Calculated properties

At the r²SCAN+rVV10 level, the etch step (*NH)(*O)Si(OH)2 + H2O(g) → (*O)Si(OH)3 + *NH2 (H2O breaking the Si-N back bond, with a neighbouring group of the surface as the proton's relay; once the site has reacted with 1 H2O) on amorphous Si2N2O with 1.7 NH2, 3.4 OH and 3.4 NH per nm² (at the Si that starts bonded to O at 1.62, O at 1.63, O at 1.66 and N at 1.71 Å, whose 1.71 Å bond breaks, 1.18 nm² cell) (remark: its edge-sharing tetrahedra may be unusually reactive; one patch of a glass that a learned potential made; one site of one small amorphous model; the surface is metastable, as it has a lower form) shows a zero-point correction to the reaction energy (from the separated reactants to the product) of 0.12 eV.
At the r²SCAN+rVV10 level, the reaction Si-O + HBr → Si-Br + H-O of one molecule with one Si-O bond in OSG (SiCOH) with one methyl group per three Si atoms (modeled as Si30C10O55H30) (local geometry of one site selected for a low transition state: Si–O 1.62 Å, Si–O–Si 122°, 4 O nearest neighbours at the attacked Si, 2 Si at the leaving O) (remark: the glass is a bond-switching model; the attacked bond doesn't fully break) shows a zero-point correction to the reaction energy (from the free gas and the empty glass) of 0.13 eV.